a-InGaZnO4, Ga atom (bonded to 4 O; to 6 O without the defect; 2.38 Å from the defect) at an O vacancy (charge +2; the missing O was bonded to 2 In and 1 Ga; nearest metals Ga at 2.4 Å, In at 2.5 Å, In at 2.5 Å, Ga at 3.0 Å and Zn at 3.1 Å) by HSE06 on r2SCAN geometries (remark: such values missed their lab check; a learned potential made the glass) → quadrupole coupling C_Q of ⁷¹Ga -22.0 MHz
amorphous gallium-zinc oxide (1:1 Ga:Zn), Ga atom (bonded to 4 O; 3.61 Å from the defect) at an O vacancy (charge 0; the missing O was bonded to 1 Ga and 3 Zn; nearest metals Ga at 1.6 Å, Zn at 1.8 Å, Zn at 2.5 Å, Zn at 2.7 Å and Ga at 3.6 Å) by HSE06 on r2SCAN geometries (remark: such values missed their lab check; a learned potential made the glass) → quadrupole coupling C_Q of ⁷¹Ga 26.9 MHz
a-Ga2O3, Ga atom (with a share of the trapped electrons; neighbours O at 1.92, 1.98, 2.00 and 2.05 Å; nearest metal Ga at 2.63 Å; 1.58 Å from the defect) at an O vacancy (charge 0; the missing O was bonded to 3 Ga; nearest metals Ga at 1.5 Å, Ga at 1.6 Å, Ga at 2.5 Å, Ga at 3.3 Å and Ga at 3.3 Å) by HSE06 on r2SCAN geometries (remark: such values missed their lab check; a learned potential made the glass) → quadrupole coupling C_Q of ⁷¹Ga -14.4 MHz, field-gradient asymmetry η 0.70
amorphous In-Ga-Zn oxide (In:Ga:Zn = 3:1:2), Ga atom (bonded to 4 O; 3.50 Å from the defect) at an O vacancy holding one H (charge +1; as H on metal; the missing O was bonded to 2 In and 1 Ga; nearest metals Ga at 1.8 Å, In at 2.2 Å, In at 2.4 Å, Ga at 3.4 Å and Zn at 3.5 Å) by r2SCAN (remark: such values missed their lab check; a learned potential made the glass; the sign means little, as η is near 1) → quadrupole coupling C_Q of ⁷¹Ga -11.3 MHz, field-gradient asymmetry η 0.92
amorphous gallium-zinc oxide (2:1 Ga:Zn), Ga atom (bonded to 4 O; 3.12 Å from the defect) at interstitial H (charge -1; as H on metal; nearest metals Zn at 1.7 Å, Zn at 1.8 Å, Zn at 1.9 Å, Ga at 3.1 Å and Ga at 3.5 Å) by HSE06 on r2SCAN geometries (remark: such values missed their lab check; a learned potential made the glass; usually not the lowest form at this charge; includes a lasting rearrangement of the glass) → quadrupole coupling C_Q of ⁷¹Ga -20.7 MHz
a-InGaZnO (In:Ga:Zn = 10:1:1), Ga atom (bonded to 4 O; 2.69 Å from the defect) at interstitial H (charge +1; as a hydroxyl; nearest metals In at 2.6 Å, In at 2.6 Å, Ga at 2.7 Å, In at 3.1 Å and Zn at 3.2 Å) by HSE06 on r2SCAN geometries (remark: such values missed their lab check; a learned potential made the glass) → quadrupole coupling C_Q of ⁷¹Ga 10.6 MHz
a-InGaZnO (In:Ga:Zn = 1:3:2), Ga atom (bonded to 5 O; to 4 O without the defect; 3.47 Å from the defect) at an O vacancy holding one H (charge -1; as H on metal; the missing O was bonded to 2 In, 1 Ga and 1 Zn; nearest metals In at 2.0 Å, In at 2.2 Å, Ga at 2.2 Å, Zn at 2.3 Å and Ga at 3.5 Å) by LAK on r2SCAN geometries (remark: such values missed their lab check; a learned potential made the glass; metals trap two of the electrons, and in HSE06 such forms are almost never as stable as charge +1) → quadrupole coupling C_Q of ⁷¹Ga 4.2 MHz
amorphous In-Ga-Zn oxide (In:Ga:Zn = 3:2:1), Ga atom (bonded to 5 O; 3.30 Å from the defect) at interstitial H (charge +1; as a hydroxyl; nearest metals In at 2.4 Å, In at 2.6 Å, Ga at 2.6 Å, Ga at 2.6 Å and Zn at 2.7 Å) by r2SCAN (remark: such values missed their lab check; a learned potential made the glass) → quadrupole coupling C_Q of ⁷¹Ga -13.4 MHz, field-gradient asymmetry η 0.60
amorphous In-Ga oxide (In:Ga = 1:1), Ga atom (bonded to 5 O; to 4 O without the defect; 2.54 Å from the defect) at interstitial H (charge -1; as a hydroxyl; nearest metals Ga at 2.5 Å, In at 2.7 Å, Ga at 2.8 Å, In at 3.1 Å and Ga at 3.3 Å) by r2SCAN (remark: such values missed their lab check; a learned potential made the glass; it may ionize in a larger cell; metals trap two of the electrons, and in HSE06 such forms are almost never as stable as charge +1; includes a lasting rearrangement of the glass) → quadrupole coupling C_Q of ⁷¹Ga -16.5 MHz, field-gradient asymmetry η 0.63
amorphous In-Ga-Zn oxide (In:Ga:Zn = 2:3:1), Ga atom (bonded to 4 O; 3.56 Å from the defect) at an O vacancy (charge 0; the missing O was bonded to 1 In and 2 Ga; nearest metals In at 1.4 Å, Ga at 2.0 Å, Ga at 2.5 Å, Zn at 3.5 Å and Ga at 3.5 Å) by HSE06 on r2SCAN geometries (remark: such values missed their lab check; a learned potential made the glass) → quadrupole coupling C_Q of ⁷¹Ga 7.9 MHz
a-InGaZnO (In:Ga:Zn = 1:2:1), Ga atom (bonded to 4 O; 2.66 Å from the defect) at an O vacancy holding one H (charge -1; as H on metal; the missing O was bonded to 1 In and 2 Ga; nearest metals Ga at 1.9 Å, In at 2.5 Å, Ga at 2.7 Å, In at 3.0 Å and In at 3.6 Å) by LAK on r2SCAN geometries (remark: such values missed their lab check; a learned potential made the glass; metals trap two of the electrons, and in HSE06 such forms are almost never as stable as charge +1; includes a lasting rearrangement of the glass) → quadrupole coupling C_Q of ⁷¹Ga -30.1 MHz
amorphous gallium-zinc oxide (5:1 Ga:Zn), Ga atom (bonded to 4 O; 2.81 Å from the defect) at an O vacancy holding two H (charge 0; as two H on metals; the missing O was bonded to 3 Ga; nearest metals Ga at 1.6 Å, Ga at 2.0 Å, Ga at 2.1 Å, Ga at 3.5 Å and Ga at 3.5 Å) by HSE06 on r2SCAN geometries (remark: such values missed their lab check; a learned potential made the glass) → quadrupole coupling C_Q of ⁷¹Ga 12.4 MHz
amorphous gallium-zinc oxide (1:2 Ga:Zn), Ga atom (bonded to 4 O; 3.98 Å from the defect) at an O vacancy (charge 0; the missing O was bonded to 1 Ga and 2 Zn; nearest metals Ga at 1.5 Å, Zn at 1.6 Å, Zn at 2.0 Å, Ga at 3.1 Å and Zn at 3.6 Å) by LAK on r2SCAN geometries (remark: such values missed their lab check; a learned potential made the glass; the sign means little, as η is near 1) → quadrupole coupling C_Q of ⁷¹Ga -19.9 MHz
amorphous In-Ga-Zn oxide (In:Ga:Zn = 4:2:3), Ga atom (bonded to 4 O; 3.45 Å from the defect) at an O vacancy holding one H (charge -1; as H on metal; the missing O was bonded to 2 In and 1 Zn; nearest metals In at 1.7 Å, In at 2.1 Å, Zn at 2.1 Å, In at 3.4 Å and In at 3.5 Å) by r2SCAN (remark: such values missed their lab check; a learned potential made the glass; metals trap two of the electrons, and in HSE06 such forms are almost never as stable as charge +1) → quadrupole coupling C_Q of ⁷¹Ga -9.6 MHz, field-gradient asymmetry η 0.44
a-InGaZnO (In:Ga:Zn = 2:1:1), Ga atom (bonded to 6 O at 1.87 to 2.24 Å), quenched sample no. 1, free of defects by r2SCAN (remark: such values missed their lab check; a learned potential made the glass) → quadrupole coupling C_Q of ⁷¹Ga 8.1 MHz, field-gradient asymmetry η 0.65
amorphous In-Ga-Zn oxide (In:Ga:Zn = 1:4:1), Ga atom (bonded to 5 O; to 4 O without the defect; 3.86 Å from the defect) at interstitial H (charge +1; as a hydroxyl; nearest metals Ga at 2.3 Å, Zn at 2.5 Å, Ga at 2.5 Å, Ga at 2.5 Å and Zn at 2.8 Å) by HSE06 on r2SCAN geometries (remark: such values missed their lab check; a learned potential made the glass) → quadrupole coupling C_Q of ⁷¹Ga 10.8 MHz
a-InGaZnO (In:Ga:Zn = 2:2:1), Ga atom (bonded to 4 O; 3.66 Å from the defect) at interstitial H (charge -1; as H on metal; nearest metals Zn at 1.7 Å, Ga at 1.7 Å, Ga at 3.1 Å, Ga at 3.4 Å and Zn at 3.5 Å) by r2SCAN (remark: such values missed their lab check; a learned potential made the glass; usually not the lowest form at this charge) → quadrupole coupling C_Q of ⁷¹Ga 16.0 MHz, field-gradient asymmetry η 0.58
amorphous indium-gallium oxide (1:2 In:Ga), Ga atom (bonded to 4 O; 3.15 Å from the defect) at interstitial H (charge -1; as a hydroxyl; nearest metals In at 2.4 Å, In at 2.7 Å, In at 2.7 Å, In at 2.8 Å and In at 3.0 Å) by LAK on r2SCAN geometries (remark: such values missed their lab check; a learned potential made the glass; it may ionize in a larger cell; metals trap two of the electrons, and in HSE06 such forms are almost never as stable as charge +1; includes a lasting rearrangement of the glass) → quadrupole coupling C_Q of ⁷¹Ga -6.1 MHz
amorphous In-Ga-Zn oxide (In:Ga:Zn = 1:1:2), Ga atom (bonded to 4 O at 1.83 to 1.88 Å), defect-free, quenched sample 3 by LAK on r2SCAN geometries (remark: such values missed their lab check; a learned potential made the glass) → quadrupole coupling C_Q of ⁷¹Ga 9.9 MHz